transition-state theory on rev-vdW-DF2//r2SCAN+rVV10 gives the reaction O-H* + SiMe2(NMe2)2 → O-SiMe2(NMe2)* + HNMe2 (SiMe2(NMe2)2 = bis(dimethylamino)dimethylsilane) on β-Si3N4(0001) with 6.0 OH and 6.0 NH per nm² (1.50 nm² cell, gas at 10 Pa) (remark: not checked against measurements; the slab has a lower form) an Ea for desorption of the gaseous product (Arrhenius, 250 °C) of 0.78 eV and a log10 k_des (k_des in s⁻¹) for the gaseous product at 250 °C of 9.1. PBEsol on r2SCAN geometries predicts that the model's 55 O atoms bonded to two Hf and two Zr in the orthorhombic Hf0.5Zr0.5O2 in a stack of orthorhombic Hf0.5Zr0.5O2 between W(001) electrodes with 6.0 more O per nm² (remark: atoms' shifts narrowly missed their lab check; one small model of the interface; the stack has a lower, rebuilt form; the shift's zero is unsure by a few tenths of an eV) has a mean initial-state O 1s binding-energy shift (relative to the mean line 3 to 5.5 Å from the metal in the orthorhombic Hf0.5Zr0.5O2) of 0.14 eV, a lowest initial-state O 1s binding-energy shift (relative to the mean line 3 to 5.5 Å from the metal in the orthorhombic Hf0.5Zr0.5O2) of -0.28 eV and a highest initial-state O 1s binding-energy shift (relative to the mean line 3 to 5.5 Å from the metal in the orthorhombic Hf0.5Zr0.5O2) of 0.55 eV.